La<sub>2</sub>ScHfPt<sub>2</sub> in Ibam, orthorhombic by r²SCAN => interband ε2 (3 eV) 8.8, interband ε2 (5 eV) 11
Y<sub>3</sub>ZnS<sub>2</sub> in Immm, orthorhombic by r²SCAN => elastic constant (C11) 144 GPa, elastic constant (C12) 23.0 GPa, elastic constant (C13) 76.0 GPa, elastic constant (C22) 187 GPa, elastic constant (C23) 25.6 GPa, elastic constant (C33) 138 GPa
(H<sub>3</sub>O)LiSO<sub>4</sub> in Pna2<sub>1</sub>, orthorhombic by r²SCAN shifted to the HSE06 gap => onset of direct absorption at 1 per μm 8.77 eV, calculated onset above band gap 1.08 eV, onset of direct absorption at 10 per μm 9.70 eV, direct absorption at 589 nm 0.00 per μm, efficiency of an ideal solar cell 0.5 μm thick by direct absorption 0.0 %
Ce2SeF4 in R-3m by r²SCAN+U shifted to the HSE06 gap => refractive index at 589 nm (across c) 1.97, refractive index at 589 nm (along c) 1.98